Simulation summary

compound; space group; system; functional; remark; result
clean C54 TiSi₂(001) versus amorphous SiO₂ with 4.1 OH groups per nm²; -; initial uptake of Mo(C6H6)2 with no inhibitor, precursor partial pressure 10 Pa; transition-state theory on rev-vdW-DF2//r²SCAN+rVV10 (no better than guessing on published processes); "this method missed its lab check on sticking probabilities; first steps on ideal surfaces, not a film's selectivity; one patch of a glass that a learned potential made; the limits are for a further step that takes 1 s or no time; the slab has a lower form; this approach missed its lab check on selectivity; uptake on SiO2 may be too low; uptake on TiSi2(001) may be too low"; "lower end of the estimated range of log10 of the TiSi₂(001) versus SiO₂ uptake-rate ratio at 150 °C -6.5; lower end of the estimated range of log10 of the TiSi₂(001) versus SiO₂ uptake-rate ratio at 250 °C -5.0; lower end of the estimated range of log10 of the TiSi₂(001) versus SiO₂ uptake-rate ratio at 350 °C -4.0; upper bound on log10(r_TiSi₂(001)/r_SiO₂) at 150 °C -3.0; upper bound on log10(r_TiSi₂(001)/r_SiO₂) at 250 °C 0.4; upper bound on log10(r_TiSi₂(001)/r_SiO₂) at 350 °C 2.7"
CuAl₂ intermetallic; I4/mcm; vanadium-on-Cu substitution; RPBE; it's magnetic in only some functionals; V defect site moment along the supercell's total magnetic moment 0.00 μ_B